{"compound": "rhombohedral Pt2NiTi3", "space_group": "R3m, no. 160", "method": "optB86b-vdW", "remark": "doubtful: it includes the strain energy of another functional's geometry", "formation energy [eV per atom]": -0.37}